First-principles data

Ca2GaNbO6 (I4/m)
functional: RPA@r2SCAN
formation enthalpy: -2.92 eV atom⁻¹